crystal	space group	method	remark	result	experiment
LiCaAs	Pnma	the RPA on formation and cohesion (on r2SCAN's orbitals)	from grey As	ΔE_f^RPA -1.18 eV per atom	-
Cu6WO6F6	R-3	HSE06	-	theoretical minimum direct energy gap 3.72 eV	-
G-La2Si2O7	P21/c	r2SCAN	-	electronic part of the relative permittivity at the r²SCAN level 3.20	-
La2AlO4	I4/mmm	r2SCAN	-	volume per atom 13 Å³ per atom	-
α-MnAs	P63/mmc	r2SCAN	-	maximum magnetic moment on an individual atom 3.72 μ_B; magnetization 1.23 T; abs(P(E_F)) 7 %; ferromagnetic stabilization energy relative to the lowest competing magnetic order 71 meV per magnetic atom	ordered moment = 3.4 μB (NiAs type, for Mn), saturation magnetisation = 0.842 T (298 K)
Pd5Te3	C2221	r2SCAN+rVV10	-	density ρ 9.13 g/cm^3; energy relative to competing phases 98 meV/atom; cohesive energy of the solid 3.99 eV per atom; DOS(E_F) 0.42 per eV per atom	-
Sr3NiO4	Immm	r2SCAN+U	-	net magnetization 0.0 μB/atom	-
Fe6CoPt	Pm-3	r2SCAN	-	heat of formation -0.1 eV per atom	-
LaAsS	Pnma	r2SCAN+rVV10	-	volume per atom 24 Å³ per atom	-
Ti3Mn3GeSi2	Pnma	r2SCAN	-	density ρ 5.58 g/cm^3; energy relative to competing phases 27 meV/atom; cohesive energy of the solid 4.73 eV per atom; DOS(E_F) 0.22 per eV per atom	-
SrNdCrRuO6	P21	r2SCAN	-	density ρ 6.77 g/cm^3	-
(110) NaBa2IrO6 surface	Fm-3m	r2SCAN	-	surface formation energy 0.7 J m-2	-